Calculated properties

When a (11-20) slab of ordered Mg0.75Zn0.25O [P3m1] (thickness t = 6.6 Å) is calculated with MACE-MPA-0 (machine-learned potential), the surface energy is 1.2 J/m².

When TiHfPb2O6 [R3m] is calculated with GGA-PBE, the volume is 14 Å³ per atom.

We ran HSE06@PBE on a (11-20) slab of ordered Si0.5Ge0.5 [R-3m] (5.9 Å film with H-terminated surfaces) and found that its calculated smallest direct gap is 2.129 eV.

When Nb3Te4 [P63/m] is calculated with PW91, the density of states within about 0.4 eV of the Fermi level is 0.458 states/eV per atom.

We ran HSE06@PBE on a (110) slab of ordered Sn0.5Ge0.5O2 [I41md] (thickness t = 4.6 Å) and found that its ionization potential is 9.5 eV.

When a (010) slab of Nb6AsP5 [Imm2] (thickness t = 10.1 Å) is calculated with GGA-PBE, the work function is 4.7 eV.

We ran SCAN on a neutral vacancy on the In sublattice in Ga2InAs3 [Cm] (30-atom cell, chemical potentials of the pure elements) (remark: doubtful: it includes the strain energy of another functional's geometry) and found that its formation energy is 3.1 eV.

We ran LDA on a (100) slab of ZnSn2O3 [C2/m] (thickness t = 4.4 Å) and found that its ionization potential is 4.9 eV.

We ran MACE-MPA-0 (machine-learned potential) on TiHfGeSi3 [C2] and found that its shear modulus (Hill average) is 90.64 GPa and its Young's modulus (Hill average) is 226.1 GPa.

We ran BLYP on the (110) surface of Fe2CoNi [P4/mmm] (8.1 Å film) (remark: doubtful: it includes the strain energy of another functional's geometry) and found that its surface energy is 1.4 J/m².

When CsTlIBr2 [P4/mmm] is calculated with GGA-PBE (remark: doubtful: the cell and its end members may not have kept one structure), the energy of mixing from CsTlBr3 and CsTlI3 in the Pm-3m structure is 3.892 meV/atom.

We ran GGA-PBEsol on InAl2ScN4 [R-3m] and found that its volume is 10 Å³ per atom.